First-principles data

Within PBEsol ΔSCF on r²SCAN+rVV10 geometries, an F atom (bonded to H, and to Hf of the surface; donating an H bond to O) of intact adsorbed HF on hydroxylated monoclinic HfO2 (-111) facet with 2.3 terminal OH and 2.3 μ-OH groups per nm² (coverage 0.76 × 10¹⁴ cm⁻²) (remark: not checked against measurements; at best metastable, as a reacted form is lower) is found to have a F 1s core-level shift with respect to H-bound F in gaseous HF of -2.71 eV.
the gas-phase reaction HfCl3(OtBu) → HfCl2(OtBu) + Cl was studied in r²SCAN-D4//PBE0-D3(BJ) (remark: not checked against measurements), where its bond strength as the dissociation enthalpy at T = 298 K equals 511.6 kJ mol⁻¹.
TiCl4 adsorbed on hydroxylated MgO(111), with 13.1 bridging OH per nm² (molecular adsorption, coverage 1.09 nm⁻²) was studied in rev-vdW-DF2//r²SCAN+rVV10 (remark: not checked against measurements; a bond of the surface opens), where its ΔE_ads (negative means binding) equals -1.72 eV.
Within PBEsol ΔSCF on r²SCAN geometries, an O atom (bonded to 1 H at 0.97 Å, 1 Ti at 2.00 Å and 1 Hf at 2.39 Å; bonded to the added H; 2.1 Å into the amorphous HfO2 from the electrode's outer plane) at interstitial H (2.4 Å into the amorphous HfO2 from the electrode's outer plane) in a stack of a-HfO2 between two TiN(001) contacts (5.2 extra O/nm²) (remark: atoms' shifts narrowly missed their lab check; one small model of the interface; the stack has a lower, rebuilt form) is found to have an O 1s core-level shift relative to the same atom in the defect-free structure of 1.55 eV, a contribution of initial-state effects to the oxygen 1s XPS shift compared with the same atom without the defect of 0.57 eV and an O 1s chemical shift due to final-state effects, relative to the same atom in the defect-free system of 0.98 eV.
Within rev-vdW-DF2//r²SCAN+rVV10, the reaction H2(g) → H* + H* (dissociative adsorption; H goes to the In adatom and H to the In rest atom) at an adatom and the nearest rest atom (bare In and bare In) on bare InN(0001)-2×2 surface with In adatoms (A = 1.30 nm² per surface cell) (remark: not checked against measurements; its electronic state is in doubt) is found to have an E_ads before reaction (negative = bound) of -0.07 eV.
Within a collision-limit estimate on PBE0-D3(BJ), the gas-phase reaction As(vinyl)Cl2 → AsCl2 + vinyl (remark: not checked against measurements) is found to have a log10 k∞ (s⁻¹), upper bound, 200 °C of -12.5, a log10 k∞ (s⁻¹), upper bound, 300 °C of -7.0 and a log10 k∞ (s⁻¹), upper bound, 400 °C of -3.1.
Within hybrid DFT (HSE06), a vacancy on N's site in wurtzite AlN (P63mc) (charge +3) (remark: a lower structure may have been missed; this charge state may not be the stable one) is found to have a vacancy–Al distance (3 nearest Al atoms) of 2.28 Å and a radial distance r from the vacancy to its 4th nearest aluminum atom of 2.56 Å.
bond cleavage in gaseous SeHCl⁻ yielding SeCl⁻ and a neutral H atom was studied in ωB97M-V//ωB97X-D3(BJ) (remark: not checked against measurements), where its 0 K dissociation energy equals 2.26 eV.